Simulation summary

PbHgSe2, ultrathin sheet, +0.75% biaxial strain in its plane by PBEsol => conduction-band effective mass 0.04 m_e
ordered Sn0.75Ge0.25O (space group Cm) by rev-vdW-DF2 => mean atomic volume 17.1 Å^3/atom
HfZrSn2Te8, ultrathin sheet by rSCAN => vacuum work function 5.28 eV
cubic perovskite CsCdF3 by PBE => calculated minimum direct band gap 4.523 eV